| Crystal | Space group | Theory | Remark | ΔH_mix relative to ScSb₂S₄Br (C2/m) and ScSb₂Se₄Br (C2/m) [meV atom⁻¹] |
|---|---|---|---|---|
| ScSb₂Se₃SBr | #8 | optB88-vdW | doubtful: it includes the strain energy of another functional's geometry | -6.707 |